Relaxed structures from a DFT study of these cases:
- bulk tetragonal (P42/nmc) Hf0.5Zr0.5O2; ordered alloy, clamped to the polar phase's lattice in its (100) plane, pseudocubic indices, fourfold axis in the plane along the polar phase's long axis
- bulk rutile IrO2; stress-free
- a shorted capacitor of tetragonal (P42/nmc) Hf0.5Zr0.5O2 (100) between O-ended IrO2(100) electrodes; 8 cation planes thick, ordered alloy, clamped to the polar phase's lattice, pseudocubic indices, fourfold axis in the plane along the polar phase's long axis, rutile IrO2 strained to fit the film, abrupt single-domain model

They can include metastable forms, forms that only their symmetry keeps from distorting, and reference structures, such as a clean host or a free molecule. Many lattices were held, and may come from another functional. Learned potentials proposed many of the starting structures, and made any amorphous part.

A periodic stack of film and electrode (24 Hf, 30 Ir, 156 O and 24 Zr atoms), relaxed in r2SCAN+rVV10 with its third lattice vector free:
234
Lattice="5.2453 0 0 0.0046 15.1053 0 -0.0596 6.8989 32.3684" pbc="T T T"
Hf 5.028 0.095 0.022
Zr 2.862 2.615 0.125
Hf 0.278 4.856 0.071
Zr 2.89 7.383 0.148
O 3.32 11.156 0.904
O 1.203 1.317 1.073
O 1.497 8.73 1.143
O 4.345 3.663 1.198
O 1.345 6.231 1.179
O 3.757 13.778 1.19
O 1.149 13.916 1.225
O 4.155 8.72 1.325
O 0.653 11.342 1.289
O 3.986 6.166 1.44
O 3.909 1.242 1.529
O 1.71 3.757 1.481
Hf 0.161 7.481 2.41
Zr 2.37 10.087 2.445
Zr 2.481 15.054 2.375
Hf 5.035 12.768 2.521
Hf 0.201 2.497 2.607
Zr 2.719 5.101 2.673
O 1.793 1.428 3.629
O 3.965 11.463 3.641
O 1.626 6.443 3.733
O 0.808 8.951 3.666
O 1.351 11.454 3.729
O 3.821 3.872 3.808
O 0.944 13.984 3.753
O 3.59 14.007 3.822
O 1.158 3.884 3.901
O 4.281 6.468 3.91
O 3.402 9.054 3.889
O 4.46 1.485 4.061
Hf 5.035 10.189 4.919
Zr 2.487 12.603 4.997
Zr 2.744 2.56 5.073
Hf 0.026 5.091 5.093
Zr 2.672 7.615 5.127
Hf 5.197 15.11 5.189
O 3.532 11.322 6.197
O 4.277 3.795 6.319
O 1.085 6.325 6.317
O 1.547 8.819 6.339
O 4.216 8.845 6.285
O 0.899 11.366 6.271
O 1.521 13.87 6.342
O 1.1 16.38 6.31
O 1.647 3.764 6.393
O 3.714 6.33 6.375
O 4.148 13.84 6.386
O 3.71 16.379 6.427
Hf 0.056 2.536 7.598
Zr 2.643 5.063 7.615
Hf -0.002 7.601 7.565
Zr 2.581 10.082 7.556
Hf 0.02 12.623 7.624
Zr 2.637 15.105 7.621
O 3.695 3.781 8.823
O 1.572 6.327 8.84
O 3.63 8.819 8.785
O 4.204 11.338 8.799
O 1.57 11.378 8.841
O 1.06 3.798 8.88
O 4.217 6.336 8.866
O 1.007 8.853 8.863
O 1.063 13.868 8.9
O 3.708 13.892 8.929
O 1.615 16.384 8.871
O 4.279 16.401 8.916
Zr 2.656 2.544 10.132
Hf 0.01 5.082 10.081
Zr 2.592 7.606 10.113
Hf 0.011 10.132 10.122
Zr 2.647 12.61 10.13
Hf 0.06 15.153 10.173
O 4.192 3.811 11.308
O 0.988 6.341 11.345
O 4.202 8.838 11.286
O 1.545 3.786 11.389
O 3.637 6.34 11.394
O 1.53 8.846 11.407
O 1.083 11.355 11.409
O 3.734 11.356 11.352
O 1.114 16.368 11.437
O 3.723 16.397 11.418
O 1.713 13.845 11.469
O 4.351 13.885 11.488
Zr 2.608 5.055 12.607
Hf 5.143 7.575 12.648
Zr 2.662 10.11 12.575
Hf 5.215 17.643 12.562
Hf 0.154 12.646 12.742
Zr 2.822 15.074 12.772
O 3.453 8.62 13.646
O 3.659 3.681 13.772
O 1.471 6.259 13.828
O 1.044 3.684 13.932
O 4.089 6.265 13.923
O 4.349 11.246 13.93
O 4.5 16.244 13.854
O 0.865 8.763 14.044
O 1.723 11.296 14.007
O 1.251 13.809 14
O 3.924 13.8 14.037
O 1.843 16.261 14.102
Hf 5.21 5.012 15.003
Zr 2.448 7.639 15.123
Zr 2.918 12.518 15.244
Hf 0.282 15.18 15.268
Zr 2.545 17.759 15.284
Hf 0.214 10.21 15.359
O 3.964 3.985 16.247
O 0.865 6.37 16.245
O 4.02 8.912 16.176
O 1.96 13.925 16.437
O 3.789 16.536 16.403
O 1.321 3.902 16.497
O 1.525 11.347 16.513
O 3.482 6.504 16.575
O 1.426 8.834 16.644
O 4.209 11.47 16.564
O 1.165 16.512 16.6
O 4.561 14.058 16.754
Hf 5.036 17.88 17.535
Hf 5.004 7.533 17.562
Zr 2.313 5.284 17.706
Zr 2.881 10.061 17.731
Hf 0.602 12.759 17.727
Zr 2.969 15.244 17.855
O 3.266 18.914 18.637
O 1.181 6.626 18.729
O 4.566 9.189 18.665
O 2.618 11.764 18.762
O 1.252 14.277 18.796
O 4.599 16.442 18.835
O 3.778 6.478 19.14
O 0.442 19.033 19.23
O 2.018 9.126 19.403
O 0.103 11.62 19.358
O 3.72 14.103 19.491
O 2.07 16.545 19.471
Ir 4.033 4.728 20.225
Ir 2.226 7.319 20.262
Ir 0.355 9.825 20.268
Ir 3.743 12.296 20.308
Ir 0.435 17.276 20.313
Ir 2.12 14.825 20.46
O 2.41 5.518 21.078
O 0.607 8.057 21.128
O 3.971 10.521 21.133
O 4.131 18.101 21.17
O 2.204 13.031 21.258
O 0.514 15.56 21.283
O 5.02 5.551 21.721
O 3.234 8.036 21.769
O 1.371 10.515 21.809
O 4.833 13.006 21.842
O 1.506 18.112 21.754
O 3.156 15.559 21.919
Ir 4.848 7.308 22.622
Ir 1.385 19.906 22.591
Ir 3.017 9.79 22.658
Ir 1.209 12.266 22.712
Ir 4.753 14.794 22.737
Ir 3.093 17.37 22.669
O 1.227 6.57 23.48
O 4.653 9.068 23.522
O 2.983 19.169 23.487
O 2.837 11.542 23.571
O 1.106 14.034 23.592
O 4.671 16.593 23.571
O 3.844 6.581 24.139
O 0.369 19.153 24.113
O 2.028 9.074 24.188
O 0.217 11.543 24.221
O 3.743 14.04 24.224
O 2.069 16.6 24.17
Ir 2.211 7.295 25.021
Ir 0.468 17.371 25.018
Ir 4.001 19.906 24.992
Ir 0.393 9.775 25.068
Ir 3.852 12.269 25.092
Ir 2.14 14.807 25.059
O 2.385 5.526 25.866
O 0.575 7.995 25.901
O 4.005 10.489 25.95
O 0.54 15.579 25.906
O 4.109 18.133 25.856
O 2.238 13.025 25.966
O 3.182 15.584 26.506
O 1.497 18.143 26.489
O 5.013 20.633 26.514
O 3.194 8.001 26.569
O 1.38 10.498 26.607
O 4.872 13.007 26.593
Ir 3.094 17.382 27.342
Ir 4.83 7.279 27.43
Ir 4.763 14.809 27.405
Ir 1.395 19.908 27.375
Ir 3.002 9.76 27.469
Ir 1.227 12.27 27.489
O 4.692 16.617 28.155
O 3.017 19.167 28.24
O 1.228 6.557 28.28
O 4.617 9.029 28.326
O 1.107 14.069 28.32
O 2.834 11.522 28.356
O 2.085 16.623 28.797
O 0.399 19.141 28.829
O 3.873 6.544 28.95
O 3.728 14.08 28.902
O 2.003 9.019 28.972
O 0.2 11.546 28.998
Ir 0.472 17.343 29.62
Ir 2.246 7.243 29.821
Ir 0.38 9.756 29.833
Ir 3.83 12.345 29.841
Ir 2.174 14.904 29.764
Ir 4.105 19.876 29.776
O 0.53 15.63 30.614
O 4.117 18.063 30.597
O 0.601 7.952 30.727
O 2.488 20.551 30.708
O 2.193 13.141 30.796
O 4.077 10.608 30.959
O 3.258 15.749 31.255
O 1.311 17.871 31.305
O -0.024 20.419 31.322
O 3.298 7.838 31.438
O 1.395 10.502 31.365
O 4.625 13.239 31.42
Hf 4.841 16.942 32.246
Zr 1.99 19.4 32.325
